We ran PBEsol ΔSCF on r2SCAN+rVV10 geometries on an N atom (bonded to 2 C and Al, and to Hf of the surface; one of 2 alike) of intact adsorbed Al(NMe2)3 on hydroxylated m-HfO2(-111) with terminal and bridging OH coverages of 2.3 and 2.3 nm⁻² (coverage 0.76 per nm²) (remark: its lab check passed, but had no case like this) and found that its N 1s BE (vs. E_vac of the adsorbate-free surface, one-point calibration to experiment) is 403.09 eV.
We ran r2SCAN ΔSCF on r2SCAN+rVV10 geometries on an N atom (in C8H25HfN4; bonded to H, 2 C and Hf; donating an H bond to O) of reacted Hf(NMe2)4 (turned into C8H25HfN4 (with H from the slab, on O)) on hydroxylated wurtzite ZnO(10-10) (OH_t 3.0 nm⁻², OH_br 3.0 nm⁻², H2O 3.0 nm⁻²) (coverage 0.75 per nm²) (remark: its lab check passed, but had no case like this; other products may be lower) and found that its N 1s BE (vs. E_vac of the adsorbate-free surface, one-point calibration to experiment) is 404.11 eV.
When an N atom (in C6H20AlN3; bonded to H, 2 C and Al; donating an H bond to O; N-C 1.48 Å, N-Al 1.99 Å) of reacted Al(NMe2)3 (turned into C6H20AlN3 (with H2 from the slab, on O)) on SiO2(0001) (α-quartz, 9.7 geminal silanols/nm²) (coverage 0.70 per nm²) is calculated with HSE06 ΔSCF on r2SCAN+rVV10 geometries (remark: its lab check passed, but had no case like this; other products may be lower), the N 1s BE (vs. E_vac of the adsorbate-free surface, one-point calibration to experiment) is 406.60 eV.
When a surface N atom (bonded to 3 Ti, and to Al of the adsorbate; 0.1 Å above the adsorbate-free surface's top heavy atom) beside intact adsorbed AlCl3 on TiN(111), with a full layer of NH in the places of the next N (coverage 1.08 per nm²) is calculated with PBEsol ΔSCF on r2SCAN+rVV10 geometries (remark: its lab check passed, but had no case like this; an idealized termination; a bond of the surface opens), the N 1s core-level binding energy (CLBE, Fermi-level reference, aligned to one measured peak) is 396.22 eV and the ΔBE(N 1s) vs. the substrate peak is -1.22 eV.
We ran HSE06 ΔSCF on r2SCAN+rVV10 geometries on an N atom (in C10H24N3W; bonded to 2 C and W, and to Al of the surface) of reacted W(NtBu)2(NMe2)2 (split into C10H24N3W (on Al and N) and C2H6N (on Al)) on pristine AlN(10-10) (coverage 0.59 per nm²) (remark: its lab check passed, but had no case like this; other products may be lower) and found that its N 1s BE (vs. E_vac of the adsorbate-free surface, one-point calibration to experiment) is 404.01 eV and its ΔBE(N 1s) vs. the substrate peak is 2.88 eV.
When an N atom (bonded to C and Mo) of intact adsorbed Mo(NtBu)2(NMe2)2 on Ru(0001), with a quarter layer of O in hcp hollows (2×2) (coverage 0.57 per nm²) is calculated with r2SCAN ΔSCF on r2SCAN+rVV10 geometries (remark: its lab check passed, but had no case like this), the N 1s core-level binding energy (CLBE, Fermi-level reference, aligned to one measured peak) is 397.13 eV.
When an N atom (in a molecule with no bond to the surface; bonded to H, C and N; donating an H bond to O) of intact adsorbed 1,2,4-triazole on hydroxylated α-Al2O3(0001), with 15.3 bridging OH per nm² (coverage 0.73 per nm²) is calculated with HSE06 ΔSCF on r2SCAN+rVV10 geometries, the N 1s BE (vs. E_vac of the adsorbate-free surface, one-point calibration to experiment) is 405.50 eV.
We ran PBEsol ΔSCF on HSE06 geometries on an added N atom (bonded to 1 N at 1.56 Å, 1 Al at 1.84 Å and 1 In at 2.09 Å; 0.2 Å into the amorphous Al2O3 from the interface) at an O vacancy with 2 N in place of 2 O beside it (charge +2; 0.6 Å into the amorphous Al2O3 from the interface) in a stack of a-Al2O3/a-InGaZnO4 stack (remark: atoms' shifts narrowly missed their lab check; one small model of the interface; includes a wider rearrangement of the stack; an unsure alignment; atoms move off their sites) and found that its core-level N 1s binding energy (on a scale that puts the mean O 1s line of the amorphous Al2O3 at 531 eV, calibrated to one measured line of each element) is 397.98 eV.